Calculated properties

Task: estimate the DFT (r2SCAN) result for Zn5Pd6As (Immm).
Answer: real relative permittivity (n² − k²) at 633 nm -9.4 and imaginary part of the dielectric constant at a wavelength of 633 nm 9.3

Task: estimate the r2SCAN+U result for CoRa3O5 (I4/mcm).
Answer: average electron effective mass 4.00 m_e